First-principles data

| crystal | symmetry | case | functional | HSE06 band gap with 15% exact exchange [eV] |
|---|---|---|---|---|
| BaMnZnAs2 | P4/nmm | share: 15 | HSE06 with 15% exact exchange | 0.34 |
| Cs2Ni2PdS4 | Fmmm | share: 15 | HSE06 with 15% exact exchange | 1.78 |
| NiVReO6 | P42nm | share: 15 | HSE06 with 15% exact exchange | 0.44 |
| Lu2Ti2O5Se2 | I4/mmm | share: 15 | HSE06 with 15% exact exchange | 0.83 |
| Ni2PtO4 | Cmmm | share: 15 | HSE06 with 15% exact exchange | 2.92 |